Calculated properties

pristine Cu(111) against a methylated amorphous SiO2 model of SiOCH bearing 2.8 Si-CH3 and 1.4 OH groups per nm², initial uptake of bis(cyclopentadienyl)ruthenium after the inhibitor (dimethylamino)trimethylsilane (100 Pa; a layer with a one-molecule gap in each cell wherever it stays, which leaves SiOCH with none), precursor supplied at 10 Pa by transition-state theory on r2SCAN+rVV10 (no better than guessing on published processes) (remark: this method missed its lab check on sticking probabilities; first steps on ideal surfaces, not a film's selectivity; one patch of a glass that a learned potential made; the slab may have a lower form; this approach missed its lab check on selectivity; uptake on Cu(111) may be too high; uptake on SiOCH may be too low) → log10 of the ratio of the uptake rate on Cu(111) to that on SiOCH at 150 °C 18.2, log10 of the ratio of the uptake rate on Cu(111) to that on SiOCH at 250 °C 14.0, log10 of the ratio of the uptake rate on Cu(111) to that on SiOCH at 350 °C 11.1